Crystal & Space group & Case & Theory & Remark & Electron effective mass [m₀] & experiment \\
\hline
Sc4InN5 & C2/m & - & DFT-PBEsol & - & 0.41 & - \\
Cs4HfGeCl12 & R-3m, No. 166 & - & DFT-PBE & - & 1.38 & - \\
monoclinic K2TeCl6 & - & - & DFT-PBEsol & - & 1.06 & - \\
Hf2ZrO6 & Immm, No. 71 & - & DFT-PBEsol & doubtful & 0.89 & - \\
GeSi3 & P3m1 & +3% biaxial strain in the (0001) plane, other dimensions held & GFN1-xTB (tight binding) & - & 0.32 & - \\
Ga4AlSbAs4 & I-4m2, No. 119 & - & DFT-PBEsol & - & 0.03 & - \\
MgCdSn2O6 & R3 & - & rSCAN & - & 0.25 & - \\
TiO2 & P3_221, No. 154 & +0.75% (0001) biaxial strain & GFN1-xTB (tight binding) & - & 1.99 & unstrained TiO2 (anatase, I41/amd): electron mass = 1 m_e (approximate) \\
LaScTa2O8 & Cm, No. 8 & - & DFT-PBEsol & doubtful & 1.51 & - \\
Mg3ZnO4 & Cmmm & -2.4% uniaxial strain along [010] & DFT-PBE & - & 0.30 & - \\
GeTeO4 & Cmmm, No. 65 & - & LDA (VWN) & - & 0.85 & - \\
MgHgZnTe3 & Cm, No. 8 & fixed CdHgZnTe3 cell & DFT-PBEsol & - & 0.07 & - \\